- Ti3Pt [Pm-3n], Ta substituting for Ti, 1 in 24: HSE06 hybrid DFT density of states within about 0.4 eV of the Fermi level 0.813 states/eV per atom
- Pd₅SnGe [#123], point defect V_{Sn}⁰, 28-atom host supercell: r2SCAN meta-GGA density of states within about 0.4 eV of the Fermi level 0.364 states/eV per atom
- Zr₇P₄ [#2]: HSE06 hybrid DFT density of states within about 0.4 eV of the Fermi level 0.466 states/eV per atom
- TiNi₂Ga [#123], point defect Ni_{Ti}⁰, 32-atom host supercell: HSE12s density of states within about 0.4 eV of the Fermi level 0.442 states/eV per atom
- Pt₆Cu₅Al [#12], point defect Mn_{Cu} (site 3 of 3), 1/15 substitution: optB88-vdW density of states within about 0.4 eV of the Fermi level 0.543 states/eV per atom, spin polarisation near the Fermi level 4.83 %, net spin moment of the cell 4.224 μB, largest spin moment on one atom 3.482 μB
- Ni2GaGeO6 [R3], neutral Ga vacancy, 40-atom cell: rev-vdW-DF2 density of states within about 0.4 eV of the Fermi level 0.293 states/eV per atom, spin polarisation near the Fermi level 7.35 %, net spin moment of the cell 8.901 μB, largest spin moment on one atom 1.260 μB
- Ti₄IrRh [#123], point defect Rh_{Ir}⁰, 24-atom host supercell: HSE12s density of states within about 0.4 eV of the Fermi level 0.372 states/eV per atom
- Ba₁₅ZrCa₈Au₈ [#107]: vdW-DF2 density of states within about 0.4 eV of the Fermi level 1.107 states/eV per atom
- hexagonal ZrO, point defect Pt_{Zr} (3-fold site), dopant: Pt, 16.7%: TASK density of states within about 0.4 eV of the Fermi level 0.247 states/eV per atom
- C15 TiCo₂ [#227], point defect Ge_{Ti}, 1/8 substitution: DFT (PBEsol) density of states within about 0.4 eV of the Fermi level 1.391 states/eV per atom, spin polarisation near the Fermi level -6.11 %, net spin moment of the cell 1.994 μB, largest spin moment on one atom 0.202 μB
- Sc6Si2C [Fm-3m], W substituting for Sc, 1 in 24: r2SCAN meta-GGA density of states within about 0.4 eV of the Fermi level 0.831 states/eV per atom
- Mg₂NbIn [#123], point defect Mg_{In}⁰, 32-atom host supercell: vdW-DF2 density of states within about 0.4 eV of the Fermi level 0.451 states/eV per atom
- Ta₃W₂Mo [#65]: AM05 density of states within about 0.4 eV of the Fermi level 0.757 states/eV per atom
- NbW₂MoS₈ [#25], point defect V_{S}⁰ (site 3 of 4), 24-atom host supercell: MS-B86bl density of states within about 0.4 eV of the Fermi level 0.178 states/eV per atom
- HfRuNiZn [#47]: HSE06 hybrid DFT density of states within about 0.4 eV of the Fermi level 0.182 states/eV per atom
- Sc₃ZnO [#176]: HSEsol (remark: doubtful) density of states within about 0.4 eV of the Fermi level 0.636 states/eV per atom